Computed values

When trilithium hexafluoroferrate (P-31c) is calculated with r2SCAN+U, the E(lowest non-FM order) − E(FM) is -1 meV per magnetic atom.
We ran DFT-r2SCAN on inverse spinel dilithium nickel tetrafluoride (P4$_1$22) and found that its volume per atom is 10.1 A^3/atom.
We ran DD-r2SCANH on Si$_2$O$_3$(OH)$_2$·2H$_2$O (Cc) and found that its DD-r²SCANH E$_g$(min. direct) − E$_g$(fundamental) is 0.04 eV.
We ran PBE0 on Ba$_2$SrWO$_6$ (C2/m) and found that its calculated min. direct gap is 5.26 eV, its crystallographic density D$_x$ is 6.76 g/cc and its ΔE vs. competing phases is -40 meV/atom.
We ran r2SCAN fit to orders on RbCr5Te2Se6 (C2/m) and found that its spin-wave bandwidth (total-energy mapping method) is 84 meV, its paramagnetic Curie temperature θ$_p$ by total-energy mapping of magnetic orders is 292 K and its spin-wave stiffness D from energy mapping is 101 meV Å².
We ran DFT-r2SCAN on CoNi$_2$Cu (P4/mmm) and found that its crystallographic density D$_x$ is 9.25 g/cc, its ΔE vs. competing phases is 32 meV/atom, its cohesion energy is 4.46 eV per atom and its density of states at the Fermi energy is 0.74 per eV per atom.
When Mn2Sn3 (C2/m) is calculated with DFT-r2SCAN, the modulus of rigidity is 17 GPa and the E-modulus is 47 GPa.
We ran DFT-PBE on LaB3O6 (C2/c) and found that its total magnetic moment per atom is 0.00 μ_B/atom.
We ran DFT-r2SCAN on Y$_2$NbBe$_4$S (P-6m2) and found that its highest magnetic moment on any atom is 0.18 μB, its saturation magnetic polarisation J$_s$ is 0.00 T, its magnitude of the spin polarisation P at the Fermi energy is 0.0 % and its E(lowest non-FM order) − E(FM) is -22 meV per magnetic atom.
We ran r2SCAN+rVV10 on HfBe$_4$C$_3$ (R-3m) and found that its ΔE$_f$ is -0.46 eV per atom.
When TiMn (Pm-3m) is calculated with DFT-r2SCAN, the volume per atom is 13.9 A^3/atom.
We ran DFT-HSE06 on SrMgSnS$_4$ (Ama2) and found that its calculated min. direct gap is 3.67 eV.
We ran DFT-r2SCAN on rhombohedral BaBiO3 (R-3) and found that its ΔE$_f$ is -1.99 eV per atom.
When NaSnN (P6$_3$mc) is calculated with r2SCANh, the calculated bandgap energy is 1.94 eV.
When EuBeO$_2$ (Cmce) is calculated with DFT-PBE, the crystallographic density D$_x$ is 6.90 g/cc, the ΔE vs. competing phases is 87 meV/atom and the cohesion energy is 5.65 eV per atom.
We ran r2SCAN+rVV10 on KCuSe (P6$_3$/mmc) and found that its first-step mass loss due to Se release is 21.7 %.